Relaxed structures from a DFT study of the reaction NH2* → NH* + H* (decomposition of an adsorbed fragment; the group's H moves to a surface Ge atom that is two bonds from its site, and its N atom bonds to a surface Ge atom that is bonded to its site) at the two atoms of one dimer (Si-NH2 and Si-H) on otherwise clean Si0.5Ge0.5(001)-2×1, strained to the lattice of Si (−2.0%)

They can include metastable forms and reference structures, such as a clean host or a free molecule. Learned potentials proposed many of the starting structures, and made any amorphous part.

A slab (Ge55H35NSi57), relaxed in r2SCAN+rVV10 with the first 64 atoms held:
148
Lattice="15.3748 0 0 0 15.3748 0 0 0 25" pbc="T T F"
H 1.922 0.803 6.033
H 5.766 0.766 6
H 9.609 0.803 6.033
H 13.453 0.766 6
H 1.922 3.04 6.033
H 9.609 3.04 6.033
H 5.766 3.078 6
H 13.453 3.078 6
H 1.922 4.647 6.033
H 5.766 4.647 6.033
H 9.609 4.61 6
H 13.453 4.61 6
H 1.922 6.884 6.033
H 5.766 6.884 6.033
H 9.609 6.921 6
H 13.453 6.921 6
H 1.922 8.453 6
H 5.766 8.453 6
H 9.609 8.453 6
H 13.453 8.491 6.033
H 13.453 10.728 6.033
H 1.922 10.765 6
H 5.766 10.765 6
H 9.609 10.765 6
H 1.922 12.335 6.033
H 5.766 12.335 6.033
H 9.609 12.297 6
H 13.453 12.335 6.033
H 1.922 14.571 6.033
H 5.766 14.571 6.033
H 9.609 14.609 6
H 13.453 14.571 6.033
Si 1.922 1.922 7.018
Ge 5.766 1.922 7.018
Si 9.609 1.922 7.018
Ge 13.453 1.922 7.018
Si 1.922 5.766 7.018
Si 5.766 5.766 7.018
Ge 9.609 5.766 7.018
Ge 13.453 5.766 7.018
Ge 1.922 9.609 7.018
Ge 5.766 9.609 7.018
Ge 9.609 9.609 7.018
Si 13.453 9.609 7.018
Si 1.922 13.453 7.018
Si 5.766 13.453 7.018
Ge 9.609 13.453 7.018
Si 13.453 13.453 7.018
Si 0 1.922 8.424
Ge 3.844 1.922 8.424
Si 7.687 1.922 8.424
Ge 11.531 1.922 8.424
Ge 0 5.766 8.424
Si 3.844 5.766 8.424
Ge 7.687 5.766 8.424
Ge 11.531 5.766 8.424
Ge 0 9.609 8.424
Si 3.844 9.609 8.424
Si 7.687 9.609 8.424
Si 11.531 9.609 8.424
Ge 0 13.453 8.424
Ge 3.844 13.453 8.424
Si 7.687 13.453 8.424
Si 11.531 13.453 8.424
Si 7.68 0.002 9.788
Si 15.32 0.026 9.813
Ge 7.671 3.824 9.846
Ge 15.321 3.809 9.838
Si 3.875 3.861 9.775
Ge 3.836 7.686 9.819
Ge 7.671 7.711 9.845
Ge 11.551 7.717 9.841
Si 15.354 7.688 9.816
Ge 3.866 11.504 9.824
Si 7.71 11.526 9.772
Si 11.564 11.533 9.777
Si 15.359 11.535 9.816
Si 11.567 3.854 9.854
Ge 11.557 15.343 9.862
Ge 3.837 15.373 9.878
Si 1.849 0.025 11.149
Ge 1.968 3.805 11.138
Si 1.876 7.712 11.138
Si 1.901 11.51 11.115
Si 9.635 11.549 11.094
Si 9.568 0.017 11.153
Ge 9.628 3.854 11.242
Si 9.607 7.725 11.176
Si 13.477 -0.001 11.305
Ge 5.718 3.804 11.29
Si 13.434 3.795 11.295
Ge 5.748 7.674 11.339
Ge 13.49 7.709 11.31
Ge 5.828 11.52 11.263
Ge 13.464 11.557 11.281
Ge 5.806 15.372 11.314
Si 9.653 13.452 12.45
Si 1.927 1.892 12.527
Ge 1.916 5.782 12.526
Si 1.909 9.625 12.459
Si 9.681 9.642 12.458
Ge 1.903 13.441 12.495
Si 9.625 1.884 12.558
Ge 9.648 5.88 12.65
Si 13.418 1.904 12.7
Ge 13.511 5.715 12.725
Si 13.494 9.64 12.728
Si 13.467 13.484 12.731
Ge 5.75 1.902 12.826
Ge 5.733 5.717 12.781
Ge 5.734 9.625 12.783
Ge 5.77 13.423 12.782
Ge 0.034 1.859 14.032
Si 0.105 9.546 13.99
Si 3.673 9.7 14.031
Si 7.831 9.669 13.963
Ge 11.484 9.674 14.036
Si 7.832 13.425 14.023
Ge 11.439 13.487 14.038
Ge 11.451 1.865 14.071
Si 3.701 1.99 14.075
Ge 11.556 5.738 14.147
Si 0.092 5.899 14.1
Si 3.741 13.268 14.08
Si 0.038 13.57 14.07
Ge 7.81 2.005 14.163
Ge 7.698 5.502 14.2
Ge 3.756 5.613 14.205
Si 0.949 3.88 14.839
Si 2.805 7.681 14.797
Si 8.909 11.544 14.847
Si 0.946 11.567 14.775
Si 8.826 15.361 14.845
Si 8.299 7.625 14.947
Ge 2.861 15.309 14.881
Si 10.851 3.796 15.333
Si 11.316 7.741 15.398
Si 0.577 7.756 15.499
Ge 3.21 3.732 15.748
Ge 3.22 11.478 15.664
Ge 11.157 11.567 15.65
Ge 11.085 15.342 15.671
Ge 0.481 15.371 15.685
Ge 8.391 3.76 15.847
N 9.651 7.589 15.996
H 11.567 3.761 16.647
H 12.218 7.84 16.579
H 9.581 6.825 16.668

A slab (Ge55H35NSi57), relaxed in r2SCAN+rVV10 with the first 64 atoms held:
148
Lattice="15.3748 0 0 0 15.3748 0 0 0 25" pbc="T T F"
H 1.922 0.803 6.033
H 5.766 0.766 6
H 9.609 0.803 6.033
H 13.453 0.766 6
H 1.922 3.04 6.033
H 9.609 3.04 6.033
H 5.766 3.078 6
H 13.453 3.078 6
H 1.922 4.647 6.033
H 5.766 4.647 6.033
H 9.609 4.61 6
H 13.453 4.61 6
H 1.922 6.884 6.033
H 5.766 6.884 6.033
H 9.609 6.921 6
H 13.453 6.921 6
H 1.922 8.453 6
H 5.766 8.453 6
H 9.609 8.453 6
H 13.453 8.491 6.033
H 13.453 10.728 6.033
H 1.922 10.765 6
H 5.766 10.765 6
H 9.609 10.765 6
H 1.922 12.335 6.033
H 5.766 12.335 6.033
H 9.609 12.297 6
H 13.453 12.335 6.033
H 1.922 14.571 6.033
H 5.766 14.571 6.033
H 9.609 14.609 6
H 13.453 14.571 6.033
Si 1.922 1.922 7.018
Ge 5.766 1.922 7.018
Si 9.609 1.922 7.018
Ge 13.453 1.922 7.018
Si 1.922 5.766 7.018
Si 5.766 5.766 7.018
Ge 9.609 5.766 7.018
Ge 13.453 5.766 7.018
Ge 1.922 9.609 7.018
Ge 5.766 9.609 7.018
Ge 9.609 9.609 7.018
Si 13.453 9.609 7.018
Si 1.922 13.453 7.018
Si 5.766 13.453 7.018
Ge 9.609 13.453 7.018
Si 13.453 13.453 7.018
Si 0 1.922 8.424
Ge 3.844 1.922 8.424
Si 7.687 1.922 8.424
Ge 11.531 1.922 8.424
Ge 0 5.766 8.424
Si 3.844 5.766 8.424
Ge 7.687 5.766 8.424
Ge 11.531 5.766 8.424
Ge 0 9.609 8.424
Si 3.844 9.609 8.424
Si 7.687 9.609 8.424
Si 11.531 9.609 8.424
Ge 0 13.453 8.424
Ge 3.844 13.453 8.424
Si 7.687 13.453 8.424
Si 11.531 13.453 8.424
Si 7.679 0.002 9.784
Si 15.323 0.026 9.81
Ge 7.678 3.821 9.84
Si 11.582 3.847 9.84
Ge 15.324 3.811 9.841
Si 3.881 3.865 9.778
Ge 3.832 7.688 9.821
Ge 11.539 7.718 9.85
Si 15.351 7.689 9.817
Ge 3.869 11.503 9.828
Si 7.71 11.525 9.776
Si 11.557 11.532 9.781
Si 15.356 11.535 9.818
Ge 7.667 7.712 9.851
Ge 11.561 15.344 9.857
Ge 3.831 15.373 9.872
Si 1.849 0.024 11.149
Ge 1.972 3.81 11.139
Si 1.871 7.714 11.14
Si 1.901 11.509 11.115
Si 9.63 11.523 11.107
Si 9.571 15.368 11.145
Ge 9.648 3.84 11.209
Si 9.596 7.725 11.197
Si 13.482 -0.001 11.299
Ge 5.733 3.831 11.293
Si 13.436 3.81 11.301
Ge 5.739 7.692 11.343
Ge 13.487 7.72 11.31
Ge 5.83 11.515 11.27
Ge 13.46 11.558 11.284
Ge 5.8 15.364 11.3
Si 9.655 13.438 12.447
Si 1.927 1.894 12.522
Si 9.643 1.878 12.524
Ge 1.92 5.783 12.531
Si 1.904 9.627 12.463
Si 9.651 9.634 12.505
Ge 1.903 13.44 12.495
Ge 9.663 5.827 12.607
Si 13.434 1.907 12.687
Ge 13.51 5.736 12.738
Si 13.481 9.645 12.737
Si 13.468 13.49 12.73
Ge 5.712 1.906 12.791
Ge 5.739 5.74 12.795
Ge 5.748 9.631 12.809
Ge 5.767 13.427 12.779
Ge 0.04 1.866 14.031
Si 0.098 9.552 13.991
Si 7.82 9.641 14.029
Si 3.672 9.704 14.029
Si 7.831 13.425 14.013
Ge 11.44 13.471 14.037
Ge 11.465 1.84 14.052
Ge 7.783 1.924 14.092
Si 3.692 1.993 14.079
Ge 7.75 5.763 14.146
Ge 11.541 5.797 14.142
Si 0.094 5.912 14.107
Ge 11.476 9.677 14.05
Si 3.74 13.268 14.081
Si 0.038 13.575 14.07
Ge 3.758 5.628 14.211
Si 0.95 3.891 14.838
Si 2.8 7.692 14.804
Si 0.942 11.571 14.777
Si 8.854 15.332 14.849
Si 8.872 11.54 14.851
Ge 2.859 15.307 14.882
Si 10.952 3.806 15.292
Ge 8.508 3.829 15.423
Si 8.107 7.765 15.372
Si 11.253 7.766 15.44
Si 0.573 7.768 15.507
Ge 0.48 0.001 15.685
Ge 3.21 3.74 15.747
Ge 3.217 11.479 15.664
Ge 11.127 11.576 15.658
Ge 11.109 15.336 15.676
N 9.658 7.732 16.157
H 12.234 7.815 16.562
H 11.509 3.751 16.676
H 9.641 7.372 17.104
